First-principles data

Cs₂RhO₃ (No. 63)
functional: r2SCAN+rVV10
energy above hull: 120 meV/atom
cohesive energy: 3.84 eV/atom
density: 4.31 g/cm³

CsRuH₂Cl₈ (No. 12)
functional: r2SCAN+rVV10
hole mass (along a): 2.4 m_e
hole mass (along b): 5.0 m_e

K4Au7Ge2 (R-3m)
functional: DFT (r2SCAN)
reflectance (450 nm): 47 %
reflectance (550 nm): 43 %
reflectance (633 nm): 46 %
reflectance (650 nm): 48 %

Ti3Ni2Ir2 (C2/m)
functional: DFT (r2SCAN)
mean Bader basin volume (Ti): 9.3 Å³
mean Bader basin volume (Ni): 13.7 Å³
mean Bader basin volume (Ir): 20.5 Å³

K₂CrVN₄ (No. 82)
functional: hybrid DFT (HSE06)
sizes of the largest moments within atomic spheres (Cr): 0.97 μB
sizes of the largest moments within atomic spheres (V): 0.38 μB
sizes of the largest moments within atomic spheres (N): 0.17 μB

SrLaAg₂ (No. 123)
functional: DFT (r2SCAN)
states at the Fermi level per eV per atom of its element (Sr 4d): 0.72
states at the Fermi level per eV per atom of its element (La 5d): 1.22
states at the Fermi level per eV per atom of its element (La 4f): 0.14
states at the Fermi level per eV per atom of its element (Ag 4d): 0.059

HfV₆Sn₆ (No. 191)
functional: DFT (r2SCAN)
log moment slope with log volume: 5.41
hydrostatic bulk modulus: 113 GPa

La3Zn2Ge2 (Immm)
functional: DFT (r2SCAN)
electrons per atom (filled shells, Ge 4s): 1.4
band centre from the Fermi level (filled shells, Ge 4s): -8.29 eV
electrons per atom (filled shells, Ge 4p): 3.3
band centre from the Fermi level (filled shells, Ge 4p): -1.96 eV

ScIn (No. 63)
functional: DFT (r2SCAN)
nearest neighbours (In–In): 2.87 Å
nearest neighbours (Sc–In): 2.88 Å

RbFeSe₂ (No. 15)
functional: r2SCAN+rVV10
magnetic moment: 0.00 μB per atom

TlHg2UBr6 (Fm-3m)
functional: r2SCAN+U
volume: 42.0 Å³ per atom

Sr₃YCo₂O₈ (No. 6)
functional: r2SCAN+U
mean Bader basin volume (Sr): 15.5 Å³
mean Bader basin volume (Y): 13.1 Å³
mean Bader basin volume (Co): 7.0 Å³
mean Bader basin volume (O): 12.7 Å³